Computed values

Q: What does PBE+D3(BJ) give for a 2D sheet of indium monotelluride (InTe) (bilayer, 0° twist, Te at the hollow site) (remark: doubtful)?
A: The EA is 4.0 eV.

Q: What does rev-vdW-DF2 give for a sheet of WTe2 (two layers, turned 180°, Te over a hollow)?
A: The EA is 3.8 eV.

Task: estimate the rSCAN result for a 2D sheet of Se1 Te1 W1 (remark: doubtful).
Answer: EA 3.9 eV

Q: What does HSE03 give for a 2D sheet of Sb1 Sc1 Se2 Te1 (remark: doubtful)?
A: The EA is 4.0 eV.

Task: estimate the DFT-r2SCAN result for a 2D sheet of Bi2 Se1 Te2 (two monolayers in the same orientation, tellurium above bismuth).
Answer: EA 4.4 eV

Task: estimate the PBE+D3(BJ) result for a 2D sheet of ordered GaSe<sub>0.5</sub>S<sub>0.5</sub> (180°-twisted bilayer with S in the hollow position) (remark: doubtful).
Answer: EA 3.7 eV

Task: estimate the r2SCAN+D3(BJ) result for a 2D sheet of ordered In<sub>0.5</sub>Ga<sub>0.5</sub>S (parallel bilayer, S-on-S stacking) (remark: doubtful).
Answer: EA 4.7 eV

Q: What does DFT-PBE give for a 2D sheet of molybdenum diselenide (MoSe<sub>2</sub>) (double layer, interlayer rotation 180°, Se–Se eclipsed across the interface)?
A: The EA is 3.9 eV.

Q: What does DFT-r2SCAN give for a 2D sheet of indium monoselenide (InSe)?
A: The EA is 4.3 eV.

Task: estimate the DFT-HSE06 result for a 2D sheet of Ge1 I2 La1 Lu1 (parallel bilayer, I-on-I stacking) (remark: doubtful: the run may have ended in a false, metastable or unconverged electronic or spin state).
Answer: EA 4.0 eV

Task: estimate the r2SCAN+D3(BJ) result for a sheet of GaSe (two layers, parallel, Se over a hollow).
Answer: EA 3.8 eV

Task: estimate the DFT (LDA) result for a sheet of ZrSeTe (two layers, turned 180°, Te over Zr) (remark: doubtful).
Answer: EA 5.5 eV